HfF4(100), reaction Hf* + F* + Zn(C2H5)2(g) → Hf(C2H5)* + ZnF(C2H5)(g) at a top Hf atom (originally bonded to 6 F), 1.52 nm² cell | r2SCAN+rVV10 (remark: not checked against measurements) | ligand-uptake reaction energy 0.86 eV
O vacancy near the amorphous ZrO2/amorphous Al2O3 interface, 5.2 Å into the amorphous Al2O3 from interface 2, at a site bonded to 3 Al | HISS (remark: one site in one model; a lower structure may be missing; the same calculation in HSE06 missed its lab check) | defect effective U parameter centered on charge state +1 -0.45 eV
elementary step C2H5* → CH3CH* + H* on the N-terminated (10-11) surface of ε-phase TaN | rev-vdW-DF2 (remark: this method missed its lab check) | energy barrier for the surface reaction from the adsorbed initial state 0.80 eV
amorphous In-Ga-Zn oxide (In:Ga:Zn = 2:2:1), Zn atom (bonded to 5 O; to 6 O without the defect; 3.96 Å from the defect) at interstitial H (charge +1; as a hydroxyl; nearest metals In at 2.4 Å, In at 2.6 Å, Ga at 2.7 Å, In at 3.1 Å and In at 3.3 Å) | HSE06 on r2SCAN geometries (remark: such values missed their lab check; a learned potential made the glass; includes a lasting rearrangement of the glass; the sign means little, as η is near 1) | nuclear quadrupole coupling constant C_Q of ⁶⁷Zn 19.3 MHz
CH3O on the Al/Sc-terminated (111) surface of Al3Sc | RPBE//rev-vdW-DF2 (remark: the same calculation in rev-vdW-DF2 missed its lab check) | ΔEf (vs. CH4(g), H2O(g), H2(g)) 0.22 eV
low-density a-InGaZnO4 (ρ = 5.53 g/cm³), O atom (bonded to 1 In, 1 Ga and 1 Zn; to 1 In, 1 Ga and 2 Zn without the defect; 2.74 Å from the defect) at an O vacancy holding one H (charge +1; as H on metal; the missing O was bonded to 2 In and 1 Ga; nearest metals In at 2.0 Å, In at 2.2 Å, Ga at 2.9 Å, Ga at 3.1 Å and Zn at 3.2 Å) | LAK on r2SCAN geometries (remark: such values missed their lab check; a learned potential made the glass) | C_Q(¹⁷O) 3.68 MHz
water-solvated [MoO2(C3H3O4)2(H2O)] complex, distorted octahedral, singlet, ligand bound by 3 carboxyl O, protonated at carboxyl O ×2; ligand, in any protonation state: malonate | B3LYP-D4/C-PCM with no outer waters | highest normal-mode frequency (harmonic) 3790 1/cm
HfAu (space group P4/nmm), r2SCAN structure | r2SCAN + SOC | specific Sharvin conductance, (001) plane 0.345 ×10¹⁵ S/m² | specific Sharvin conductance, (100) plane 0.568 ×10¹⁵ S/m² | specific Sharvin conductance, (110) plane 0.546 ×10¹⁵ S/m² | specific Sharvin conductance, (101) plane 0.536 ×10¹⁵ S/m² | specific Sharvin conductance, (111) plane 0.522 ×10¹⁵ S/m²